Computed values

Sr3Pd2Sn3 (Cmcm) by DFT (r2SCAN) -> mean net atomic charge of Sr from Bader analysis 1.34 e, mean net atomic charge of Pd from Bader analysis -1.08 e, mean net atomic charge of Sn from Bader analysis -0.63 e
Li2CuHgCl6 (#1) by DFT (r2SCAN) -> magnetization M 0.00 μB per atom
VRuPd (#36) by DFT (r2SCAN) -> density of states at the Fermi level 0.66 per eV per atom
NH4AgBr3 (P-4m2) by DFT (r2SCAN) -> unscreened Drude plasma energy 3.11 eV, energy of the lowest plasmon mode 2.21 eV, spectral width of the transmission window above the plasmon 2.55 eV, plasmonic figure of merit −ε′/ε″ at 633 nm 0.33, αs (opaque sample) 60 %, luminous transmittance of a 10 nm thick film 89 %
Na2CaI2Br2 (#12) by r²SCAN+rVV10 -> mean Na Bader volume 10.1 Å3, mean Ca Bader volume 14.3 Å3, mean I Bader volume 53.7 Å3, mean Br Bader volume 43.5 Å3
HfCoRh2 (P4/mmm) by DFT (r2SCAN) -> Drude plasma frequency 4.94 eV, square root of the mean-square Fermi velocity 5.36 ×10⁵ m/s, electrical resistivity times electron MFP 11.5 ×10⁻¹⁶ Ω m², smallest intraband plasma frequency 4.92 eV, highest plasma frequency ωp in any direction 5.00 eV, figure of merit ρλ along the optimal transport axis 11.1 ×10⁻¹⁶ Ω m²
TaMo3 (#129) by DFT (r2SCAN) -> density of states at the Fermi level 0.36 per eV per atom
Ba2Gd(BO3)2Cl (P21/m) by DFT (r2SCAN) -> C44 25.9 GPa, C55 25.7 GPa, C66 39.6 GPa, C15 -14.9 GPa, C25 -8.8 GPa, C35 -7.8 GPa
VPdB (Cmcm) by DFT (r2SCAN) -> heat of formation -0.57 eV/atom
ThCu5In (#62) by DFT (r2SCAN) -> ρ × λ (worst axis) 32.6 ×10⁻¹⁶ Ω m²
BaCuPdF6 (#5) by DFT (r2SCAN) -> C44 26.8 GPa, C55 26.7 GPa, C66 5.7 GPa, C15 7.8 GPa, C25 -9.8 GPa, C35 3.1 GPa
V6NiAs (Pm-3) by DFT (r2SCAN) -> Js 0.37 T, electron spin polarisation at εF 10 %
Na4Au2AsP (#38) by DFT (r2SCAN) -> electron DOS effective mass 0.34 mₑ, effective conduction band density of states (300 K) 4.9e+18 cm^-3, energy separation between the two lowest conduction bands 0.45 eV, effective hole mass 0.41 mₑ, valence-band density-of-states effective mass 1.2 mₑ, VB effective density of states at room temperature 3.5e+19 cm^-3
Pd2RuTe2 (#72) by DFT (r2SCAN) -> density of states at the Fermi level 0.47 per eV per atom
SrCuZn11 (#12) by DFT (r2SCAN) -> ratio of absorption cross-section to particle volume for a small sphere suspended in water at wavelengths of 400 to 700 nm 9.9 μm²/μm³, ratio of absorption cross-section to particle volume for a small sphere suspended in water at wavelengths of 700 to 1350 nm 2.7 μm²/μm³
KBa3TaO6 (#167) by r²SCAN + spin-orbit coupling -> energy separation of the spin-split valence bands 0.00 meV, valence-band spin-splitting constant 0.00 eV Å, energy separation of the spin-split conduction bands 0.00 meV, k-linear conduction-band spin-splitting coefficient 0.00 eV Å
Fe2Ni9Ir (#123) by DFT (r2SCAN) -> mean net atomic charge of Fe from Bader analysis 0.52 e, mean net atomic charge of Ni from Bader analysis -0.05 e, mean net atomic charge of Ir from Bader analysis -0.54 e
TiV3Mo3 (#2) by DFT (r2SCAN) -> cell volume per atom 14.7 Å³ per atom
Ti4ZnSn (#59) by DFT (r2SCAN) -> heat of formation -0.21 eV/atom
VNi2Pt2 (#15) by DFT (r2SCAN) -> Drude plasma frequency 2.63 eV, square root of the mean-square Fermi velocity 1.86 ×10⁵ m/s, electrical resistivity times electron MFP 14.6 ×10⁻¹⁶ Ω m², smallest intraband plasma frequency 2.43 eV, highest plasma frequency ωp in any direction 2.98 eV, figure of merit ρλ along the optimal transport axis 11.8 ×10⁻¹⁶ Ω m²
TaFeRhZn (#216) by DFT (r2SCAN) -> 450 nm reflectance 51 %, 550 nm reflectance 49 %, 633 nm reflectance 51 %, 650 nm reflectance 51 %
BiMnSe2Br (#62) by r²SCAN+rVV10 -> C44 31.3 GPa, C55 23.9 GPa, C66 20.9 GPa
C12H17NO3 (#2) by r²SCAN+rVV10 -> C 2p PDOS per atom integrated over occupied states 2.8, C 2p-band center vs. VBM (occupied states) -4.87 eV, H 1s PDOS per atom integrated over occupied states 0.7, H 1s-band center vs. VBM (occupied states) -5.25 eV, O 2p PDOS per atom integrated over occupied states 4.5, O 2p-band center vs. VBM (occupied states) -4.50 eV
CuAs2O6 (#12) by DFT (r2SCAN) -> band gap pressure coefficient -18.3 meV/GPa, computed band gap volume deformation potential 2.51 eV, computed aV (lowest direct gap) 2.54 eV, volume scaling exponent of the magnetic moment -0.03, K 137 GPa